Simulation summary

| compound | symmetry | case | theory | static dielectric constant | experimental value |
|---|---|---|---|---|---|
| O3 Sr1 Ti1 | P4mm, tetragonal | in the BaTiO₃ lattice | RPBE+U | 138.1 | unstrained O3 Sr1 Ti1 (cubic, Pm-3m): static permittivity 300 |